| Compound | Space group | Case | Theory | Result | measured |
|---|---|---|---|---|---|
| CsRbPdSe₂ | Imm2, #44 | (100) surface, 3.8 Å film | DFT-r2SCAN | theoretical smallest direct gap 0.508 eV | - |
| V₅Cr₄Zn | P4/mmm, #123 | - | DFT-PBEsol | bulk modulus 215 GPa | - |
| Ta₈Cr | I4/mmm, #139 | neutral Ta vacancy (14-fold site), 27-atom cell | TM | density of states within about 0.4 eV of the Fermi level 1.265 states/eV per atom | - |
| YSc₂N₃ | Cmcm, #63 | C dopant on a N site (next to 4 Sc and 1 Y), 1 in 18 | DFT-PBEsol | substitution energy 4.36 eV | - |
| Cs₂PbGeBr₆ | I4/mmm, #139 | Cl dopant on a Br site, 1 in 18 | PET-OMat-S (machine-learned potential) | substitution energy -0.44 eV | - |
| Zr₄RhGe | I422, #97 | (100) surface, 6.5 Å film | DFT-r2SCAN | surface energy 2.04 J/m2 | - |
| ordered W₀.₅Mo₀.₅S₁.₅Te₀.₅ | Pm, #6 | two-dimensional structure, 2 layers | rev-vdW-DF2 | cleavage energy 0.37 J/m2 | - |
| Heusler HfCo₂Sn | Fm-3m, #225 | - | DFT-PBEsol | lattice constant a 6.172 Å | a = 6.218 Å (L2_1) |
| Ba₃Pt₄Sn₄ | I-42m, #121 | La dopant on a Ba site, 1 in 9 | DFT-HSE06 | density of states within about 0.4 eV of the Fermi level 0.520 states/eV per atom | - |
| BaVF₆ | R-3m, #166 | In dopant on a vanadium site, 25% In | DFT-r2SCAN | net spin moment of the cell 2 μB; largest spin moment on one atom 0.597 μB | - |
| GaAlSSe2 | Cc | (010) surface, 23.0 Å film | DFT-PBEsol | ionization energy 5.92 eV | - |
| TiPt₂Zn₂ | C2/m, #12 | - | DFT (LDA) | density of states within about 0.2 eV of the Fermi level 0.578 states/eV per atom | - |